Computed values

| Crystal | Space group | Functional | Remark | net magnetic moment μ [Bohr magnetons per atom] |
|---|---|---|---|---|
| H1 Ni1 O2 | Cm | r2SCAN+U+rVV10 | - | 0.2 |
| Mg3 O6 W1 | R3 | HSE06 | - | 0.0 |
| Co1 Sc5 | Cmcm | r2SCAN | - | 0.3 |
| F3 Ni1 | R3̄ | r2SCAN+U | - | 0.2 |
| Ga6 O14 Sr5 | P2₁/c | r2SCAN | - | 0.0 |
| Cu5 O10 V2 | P1̄ | r2SCAN+U | the magnetic order is undecided | 0.0 |
| Li₄P₂O₈·4H₂O | P2₁/c | r2SCAN+rVV10 | - | 0.0 |
| B6 Co23 | Fm3̄m | r2SCAN | - | 1.2 |
| half-Heusler MgCuSb | - | r2SCAN+rVV10 | - | 0.0 |
| As4 Ti3 Zr1 | P3m1 | r2SCAN | - | 0.0 |
| Li2WTcO6 | R3 | r2SCAN+U | - | 0.0 |
| B1 Cr1 F5 | C2/c | r2SCAN+U | the magnetic order is undecided | 0.6 |
| LiSm2Ir2 | Immm | r2SCAN | 4f moments left out | 0.0 |
| Pb2 Rb2 S3 | I2₁3 | r2SCAN+rVV10 | - | 0.0 |
| Co2 Ge7 U3 | Cmmm | r2SCAN | - | 0.0 |
| Fe3 Sc2 Si1 | P6₃/mmc | r2SCAN | - | 0.0 |
| O3-NaScO2 | R-3m | revTPSS | - | 0.0 |
| cubic CdS | F4̄3m | HSEsol | - | 0.0 |
| Pb1 Tl8 | I4/mmm | r2SCAN | - | 0.0 |
| As2 Ba1 Co2 O8 | R3̄ | r2SCAN | the magnetic order is undecided | 0.5 |
| Co1 Si2 Th3 | Pnma | r2SCAN | - | 0.2 |
| Al2 Ge2 La3 | Immm | r2SCAN | - | 0.0 |
| PrMn2Si2B | P4/mmm | r2SCAN | 4f moments left out | 0.9 |
| Mg1 O3 V1 | Cmcm | r2SCAN+U+rVV10 | the magnetic order is undecided | 0.0 |
| B2 Cr5 Ge1 | I4/mcm | r2SCAN | - | 0.0 |
| Ba1 La2 S4 | I4̄2d | HSE06 | - | 0.0 |
| BiNbO4 | Pnna | r2SCAN | - | 0.0 |
| Cu1 Ga1 S4 Zn2 | I4̄2m | r2SCAN+rVV10 | - | 0.0 |
| Cr3BO6 | Pnma | HSE06 | the magnetic order is undecided | 0.0 |
| As1 In1 Pt5 | P4/mmm | r2SCAN+rVV10 | - | 0.0 |
| KBNH5 | P21/c | HSE06+D3 | - | 0.0 |
| Ga7 N8 Sc1 | Cm | r2SCAN | - | 0.0 |